Simulation summary

Compound  Symmetry  Theory  K0 [GPa]  lab value
Nd11Ni4In9  Cmmm  DFT-r2SCAN  62  -
AgTaWO6  Ima2  r²SCAN+rVV10  118  -
LiMn2N3  Cmc21  DFT-r2SCAN  105  -
Zr3RhS  Cmcm  DFT-r2SCAN  138  -
phenakite-type LiZnAsO4  -  r²SCAN+rVV10  81  -
Lu2MgTe4  P2/m  r²SCAN+rVV10  43  -
NaLi2LaBi2  P-3m1  r²SCAN+rVV10  38  -
Au2(SeO3)2(SeO4)  Cmc21  r²SCAN+D4  40  -
Co2ZnSi  Fm-3m  DFT-r2SCAN  214  -
Hf2TaN4  Fd-3m  DFT-r2SCAN  249  -
SrCaMgTeO6  Pc  DFT-r2SCAN  135  -
CdMn31N32  I4/mmm  DFT-r2SCAN  212  -
Mg4FeO5  C2/m  r²SCAN+U+rVV10  165  Mg0.8Fe0.2O (alloy, rock-salt, Fm-3m): bulk modulus 158 GPa (300 K, isothermal, second-order Birch-Murnaghan fit, X-ray diffraction)
Pd15InB8  Cm  DFT-r2SCAN  171  -
InBi2Te  P4/mmm  r²SCAN+rVV10  50  -
ScHfSi2  Amm2  DFT-r2SCAN  132  -
YIrGe  Pnma  DFT-r2SCAN  145  -
alpha-copper divanadate  -  DFT-r2SCAN  81  Cu2V2O7 (phase not stated): bulk modulus 64 GPa
LiMg2GaTe4  I-42m  r²SCAN+rVV10  34  -
Y2Ir3Ge5  Ibam  DFT-r2SCAN  153  -
Ba2MoO3F4  Cc  DFT-r2SCAN  64  -
Nb5Cu  Cmmm  DFT-r2SCAN  172  -
CoSb2O6  P-31m  r²SCAN+U  144  -
BaCa2RuO5  Immm  DFT-r2SCAN  132  -